Simulation summary

HSE06 predicts that Mg5ZnSSe5 (R3) has a calculated band-gap energy of 3.51 eV.
PBEsol gives Mo2Mn (I4/mmm) (lattice parameters set to Nb2Mn values) a magnetization M of 0.46 μ_B/atom.
SevenNet-0 (machine-learned potential) gives Cs2KRuC6N6 (Fm-3m) a formation energy of -0.27 eV atom⁻¹.
r2SCAN predicts that TaNb2Ru8Co (Cm) (-0.5% (001) biaxial strain) has a lattice parameter along the a axis of 9.381 angstrom, a b lattice parameter of 5.423 angstrom, a lattice parameter c of 6.690 angstrom, a D_calc of 12.04 g cm⁻³, a mean nearest-neighbour (NN) spacing of 2.692 angstrom and a minimum distance from Ru to its nearest neighbors of 2.681 angstrom.
rev-vdW-DF2 gives Pb3O4 (Pbam) a calculated band-gap energy of 1.21 eV. Experimentally, Pb3O4 (red lead, P42/mbc) has a band gap of 2.14 eV.
EAM (force field) predicts that fcc Al has a bulk elastic modulus of 75 GPa. Experiment gives it a bulk modulus of 75 GPa (pure, soft).
PET-MAD-S 1.6 (machine-learned potential) gives Ag6ZnGa (P4/mmm) a bulk elastic modulus of 80 GPa.
MACE-MPA-0 (machine-learned potential) predicts that V3NbHf2N6 (P3m1) has a Voigt–Reuss–Hill shear modulus of 106.2 GPa, an E_VRH of 276.9 GPa, a single-crystal elastic constant C11 of 375.7 GPa, a single-crystal elastic constant C12 of 168.7 GPa, a single-crystal elastic constant C13 of 174.5 GPa and a single-crystal elastic constant C33 of 336.2 GPa.
r2SCAN predicts that LiNbO3-type MgTiO3 (uniaxial ε_[1-100] = +2.25%, ε⊥ = 0) has a mh* (harmonic average over directions) of 2.119 mₑ, a strain-induced change in total energy of 5.133 meV per atom and an axial stress under uniaxial loading (tensile positive) of 7.011 GPa.
PBEsol predicts that AgIn3As2Te2 (P-4m2) (applied [001]–[100] shear of +2.25%) has a strain-induced change in total energy of 1.167 meV per atom and a shear stress of 0.551 GPa.
SevenNet-0 (machine-learned potential) gives MnCo4Ni (P2/m) (remark: without LO-TO splitting) a highest Γ-point phonon frequency of 285 cm^-1.
HSE06+D3 gives C10H10O2S2 (C2/c) a calculated band-gap energy of 4.71 eV.
PET-OMAD-S (machine-learned potential) predicts that MgZn3Se4 (Pm) has an energy difference ΔE with respect to the Cm arrangement having 42% dissimilar-atom pairs of -1.015 meV per atom.
r2SCAN predicts that Pt7Ni (Fm-3m) (uniaxially strained by -2% along [111]) has a mean density of states in a window of roughly ±0.2 eV centred on EF of 1.409 states/eV per atom, a spin polarization around the Fermi energy of -31.26 % and a largest local spin magnetic moment μ_spin of 1.112 μB.
CAM-B3LYP predicts that CdHgZn2Te4 (Aem2) (Cm order with 62% unlike pairs) (remark: doubtful: it includes the strain energy of another functional's geometry) has an energy difference ΔE with respect to the Pm arrangement having 46% dissimilar-atom pairs of -2.319 meV per atom.
LDA predicts that Sc2PdZn (Fm-3m) (remark: doubtful: it includes the strain energy of another functional's geometry) has a formation energy of -0.64 eV atom⁻¹.
PBEsol predicts that Cd2ZnS2Se (P3m1) (at 3 GPa) has a lowest q = 0 optical phonon frequency ν_opt (minus sign if imaginary) of 30.18 cm^-1.
PET-OMat-S (machine-learned potential) predicts that RuNiPd4 (Amm2) has a volume of 14.4 Å^3/atom.
LDA+SOC gives SnSSe (P63mc) an effective mass of electrons of 0.30 mₑ.
HSEsol predicts that Zr3Rh (Pm-3n) has a mean density of states in a window of roughly ±0.2 eV centred on EF of 0.840 states/eV per atom.
PBEsol predicts that Zr2CoGe2 (C2/m) has a volume of 16.4 Å^3/atom.
AM05 gives Au2Si (Fm-3m) a formation energy of -0.05 eV atom⁻¹.
r2SCAN predicts that Cu2O (Imma) (+1% biaxial strain in the (010) plane, other dimensions held) has a mean nearest-neighbour (NN) spacing of 1.862 angstrom, a minimum distance from O to its nearest neighbors of 1.858 angstrom and a distance from oxygen to the furthest atom in its first coordination sphere of 1.869 angstrom.
HSEsol gives WTeO6 (P-3) (remark: doubtful: it includes the strain energy of another functional's geometry) an energy relative to the ordered R-3 structure of 2.114 meV per atom.